Calculated properties

Calculations on Cd2 Hg1 S3(110) surface in No. 36 with r2SCAN yield an ionization energy of 6.09 eV.
Calculations on Ge1 Tc2 in No. 62 with PBEsol yield a volume of 14.0 Å³/atom.
Calculations on Ti10Sn3Sb3 in P-62m with PBEsol yield an energy of formation of -0.48 eV/atom.
Calculations on Hg1 Ni2 Y2 in No. 71 with r2SCAN yield a volume of 19.5 Å³/atom.
Calculations on Sb1 Zr2 in No. 139 with r2SCAN yield a density of 7.42 g/cm³, an energy above competing phases of -26 meV/atom, a cohesive energy of 5.37 eV/atom and a states at Fermi level of 0.63 per eV per atom.
Calculations on Lu2 O5 Sn1 in No. 63 with r2SCAN+rVV10 yield a volume of 14.7 Å³/atom.
Calculations on Ba1 Gd2 O4 in No. 62 with r2SCAN with the gap of HSE06, with independent particles yield a film's extinction coefficient k at 365 nm of 0.00 and a film's refractive index n at 365 nm of 2.11.
With G0W0@r2SCAN, we obtain for As3 Ba4 in No. 220 a lifetime of electrons at 2 eV by G0W0 of 10.7 fs, an inelastic mean free path of electrons at 2 eV by G0W0 of 1.7 nm and an inelastic mean free path of electrons at 5 eV by G0W0 of 0.49 nm.